First-principles data

r²SCAN+D4 predicts that Bi<sub>3</sub>SI<sub>7</sub> (space group P3m1) has an electron density-of-states effective mass of 1.08 m0, a minimum energy separation to the next conduction band for states near the CBM of 0.42 eV, a smallest principal value of the conduction-band effective mass tensor of 0.33 m0, an electron effective mass in the heaviest direction of 46.43 m0, an energy separation to the next conduction band at the CBM of 0.62 eV and a hole density-of-states effective mass of 8.10 m0.

r2SCAN predicts that CaSn4 (space group I4/m) has a theoretical VBM–CBM gap of 0.0 eV.

PBEsol gives MgAl<sub>2</sub>S<sub>4</sub> (space group I-42m) a thermal pressure coefficient at 300 K (PBEsol) of 0.76 MPa/K.

HSE06, on the structure from r²SCAN gives K<sub>2</sub>Ti(BO<sub>3</sub>)<sub>2</sub> (space group R-3m) an ε<sub>∞</sub> (HSE06) of 3.30.

PBEsol, quasi-harmonic to first order predicts that Ti<sub>3</sub>ReB<sub>6</sub> (space group Amm2) has an orientationally averaged linear TEC α at T = 300 K (GGA-PBEsol) of 5.7 ×10⁻⁶ K⁻¹, a DFT-PBEsol average linear TEC in the range 300–1000 K of 7.5 ×10⁻⁶ K⁻¹ and an average Grüneisen parameter at 300 K (PBEsol) of 1.60.

PBEsol, harmonic predicts that LiPF<sub>6</sub> (space group R-3) has a lowest Γ-point optical phonon frequency (PBEsol, negative if imaginary) of 73 cm^-1, a highest zone-centre vibrational frequency in PBEsol neglecting LO–TO splitting of 794 cm^-1, a PBEsol frequency of the softest cell-doubling mode (negative values denote imaginary modes) of 69 cm^-1, a most negative phonon frequency (PBEsol, 0 if no imaginary modes) of 0 cm^-1, a maximum lattice vibrational frequency at the PBEsol level of 911 cm^-1 and an average phonon frequency (PBEsol) of 391 cm^-1.

scattering in proportion to the density of states in r²SCAN with spin-orbit coupling gives ThCu2P2 (space group P-3m1) a Seebeck coefficient S at 600 K and zero doping for a scattering rate proportional to the density of states of -38 μV/K, a S (n-type, 10²¹ cm⁻³, 600 K, 1/τ ∝ DOS) of -18 μV/K and a thermoelectric power for 10²¹ holes/cm³ at 600 K assuming a relaxation time inversely proportional to the density of states of -8 μV/K.

phonons alone in r²SCAN, at 300 K gives NaHo3Ni4B16 (space group I-4m2) an electron mean free path λ at 300 K (r2SCAN) of 13.4 nm.